Calculated properties

* hydroxylated wurtzite ZnO(10-10), with 3.0 terminal OH, 3.0 bridging OH and 3.0 H2O per nm², etch step *Zn + *OH + HF(g) + H2O(g) → *Zn-F + H2O(g) + H2O(g) (HF turning OH into H2O, with H2O as the proton's relay), 1.34 nm² supercell: r²SCAN+rVV10 Zn-F distance at the transition state (a bond that the reaction forms) 2.62 Å, O-H distance at the TS (shorter of the two bonds formed) 1.21 angstrom, O-H bond length at the saddle point, longer of two new bonds 1.34 angstrom, scissile F–H bond length in the transition structure 1.04 angstrom, scissile O–H bond length in the transition structure 1.19 angstrom, scissile O–Zn bond length in the transition structure 2.01 angstrom